r²SCAN+rVV10 run on bare Cu(111) surface, bis(cyclopentadienyl)ruthenium adsorbed on a full inhibitor layer of 3-hexyne (bound by hexyne → C6H9* + ½ H2; 2.7 per nm²), less one molecule per cell,, 1.48 nm² cell (remark: not checked against measurements) finished: molecular ΔE_ads (negative for binding) = -0.90 eV
r²SCAN+rVV10 run on bare Mo(110), MoO2Cl2 adsorbed on a full inhibitor layer of 1,2,4-triazole (bound by triazole → C2H3N3*; 2.6 per nm²), less one molecule per cell,, 1.54 nm² cell (remark: not checked against measurements) finished: molecular ΔE_ads (negative for binding) = -5.19 eV
r²SCAN+rVV10 run on bare Ru(0001), MoCl5 adsorbed on a full inhibitor layer of (dimethylamino)trimethylsilane (bound by SiMe3(NMe2) → SiC5H14N* + ½ H2; 1.9 per nm²), less one molecule per cell,, 1.57 nm² cell (remark: not checked against measurements) finished: molecular ΔE_ads (negative for binding) = -6.14 eV
HSE06-D3(BJ)//r²SCAN+rVV10 run on amorphous SiO2 surface bearing 4.1 OH groups per nm², trimethylgallium adsorbed, 1.45 nm² cell (remark: not checked against measurements; one patch of a glass that a learned potential made; the slab has a lower form) finished: molecular ΔE_ads (negative for binding) = -0.73 eV
rev-vdW-DF2//r²SCAN+rVV10 run on amorphous HfO2 surface bearing 6.7 OH groups per nm², (cyclopentadienyl)tris(dimethylamido)hafnium adsorbed on a full inhibitor layer of 2,2,6,6-tetramethyl-3,5-heptanedione (enol) (bound by Hthd + OH* → C11H19O2* + H2O; 1.7 per nm²), less one molecule per cell,, 1.19 nm² cell (remark: not checked against measurements; one patch of a glass that a learned potential made) finished: molecular ΔE_ads (negative for binding) = -0.91 eV
r²SCAN+rVV10 run on TiN (100), bare, (cyclopentadienyl)tris(dimethylamido)hafnium adsorbed, 1.16 nm² cell (remark: not checked against measurements; crowded by its periodic images) finished: molecular ΔE_ads (negative for binding) = -2.13 eV
optB88-vdW//r²SCAN+rVV10 run on amorphous Si3N4 with 4.3 NH2 and 4.3 NH per nm², MoO2Cl2 adsorbed on a full inhibitor layer of acetylacetone (enol) (bound by Hacac + NH2* → C5H7O2* + NH3; 3.4 per nm²), less one molecule per cell,, 1.16 nm² cell (remark: not checked against measurements; one patch of a glass that a learned potential made; the slab has a lower form) finished: molecular ΔE_ads (negative for binding) = -1.06 eV
r²SCAN+rVV10 run on Cu2O(100) model of the Cu native oxide, with 5.6 bridging OH sites per nm², tricarbonyl(trimethylenemethane)ruthenium adsorbed on a full inhibitor layer of 3-hexyne (bound by hexyne + H* → C6H11*; 2.8 per nm²), less one molecule per cell,, 1.43 nm² cell (remark: not checked against measurements) finished: molecular ΔE_ads (negative for binding) = -0.83 eV
r²SCAN+rVV10 run on bare Rh(111) surface, butanethiol adsorbed, 0.99 nm² cell (remark: r2SCAN+rVV10's magnetism here may be an artefact) finished: molecular ΔE_ads (negative for binding) = -1.96 eV
optB88-vdW//r²SCAN+rVV10 run on bare W(110) surface, dichlorobis(cyclopentadienyl)hafnium adsorbed on a full inhibitor layer of acetylacetone (enol) (bound by Hacac → C5H7O2* + ½ H2; 2.7 per nm²), less one molecule per cell,, 1.48 nm² cell (remark: not checked against measurements) finished: molecular ΔE_ads (negative for binding) = -1.64 eV
rev-vdW-DF2//r²SCAN+rVV10 run on hydroxylated monoclinic ZrO2(-111), with 4.5 bridging OH per nm², MoO2Cl2 adsorbed on a full inhibitor layer of butanal (bound by butanal + H* → C4H9O*; 3.0 per nm²), 1.33 nm² cell (remark: not checked against measurements; it binds more strongly between the inhibitors) finished: molecular ΔE_ads (negative for binding) = -1.07 eV
RPBE//r²SCAN+rVV10 run on bare C54-phase TiSi2(001), tetrakis(ethylmethylamido)hafnium adsorbed, 1.57 nm² cell (remark: not checked against measurements; includes a rearrangement of the surface; the slab has a lower form) finished: molecular ΔE_ads (negative for binding) = 0.09 eV